DFT results

bare Ni(111), ordered monolayer of the thiol C12H26S (R-SH → RS* + ½ H2, R = dodecyl), 4.81 molecules per nm², 1 per cell by rev-vdW-DF2 (remark: this kind of calculation missed its lab check; such changes were mostly too negative) → WF shift vs. uncoated substrate -1.59 eV